Calculations on Sn2CSi [P-4m2] with DFT (r2SCAN) yield a cell parameter a of 3.904 Å and a lattice constant c of 5.599 Å.

Calculations on ordered Sn0.0625Si0.25Ge0.6875 [Pm] with r²SCAN+rVV10 yield a formation enthalpy of 0.05 eV atom⁻¹.

Calculations on ordered SnS1.5Se0.5 [R-3m] with DFT (PBE) yield a cell volume per atom of 25.3 Å³ per atom.

Calculations on the Si3Ge2Sn (11-20) surface [P3m1] (hydrogen-terminated film, 4.0 Å thick) with DFT (PBE) yield an electron affinity of 2.91 eV.

With PET-MAD-S 1.6 (machine-learned potential), we obtain for Pd3PtGeSi3 [Pm] a cell volume per atom of 15.2 Å³ per atom.

With PBE+D4, we obtain for a two-dimensional structure of ZnSiCS [R3m] (1L nanosheet) (remark: doubtful) a work function φ of 3.76 eV.

Calculations on Hg4Te3Se [P-43m] with PET-OMat-S+D3(BJ) (machine-learned potential) yield a cell volume per atom of 33.8 Å³ per atom.

With DFT (r2SCAN), we obtain for the Li2CoTiO4 (010) surface [C2/m] (5.9 Å thick layer) a largest atomic spin magnetic moment of 2.519 Bohr magnetons.